Calculated properties

[PBE] HfZr2N3 (Immm), (001) surface, 9.6 Å film: DOS within ~0.2 eV of E_F = 0.354 states/eV per atom
[PBE] Fe2PtNi9 (P-3m1), (0001) surface, 18.6 Å film: DOS within ~0.2 eV of E_F = 1.145 states/eV per atom, spin polarization around the Fermi energy = -64.97 %, maximum local spin moment = 3.071 μ_B